Calculated properties

Task: estimate the HSE06+BSE result for RbCsMgCl4 (I4mm).
Answer: binding energy of the lowest direct exciton 0.860 eV, energy of the lowest bright exciton 5.545 eV and refractive index at 589 nm with excitons 1.763

Q: What does HSE06+BSE give for KSr2O6I (R-3)?
A: The binding energy of the lowest direct exciton is 2.033 eV and the refractive index at 589 nm with excitons is 1.846.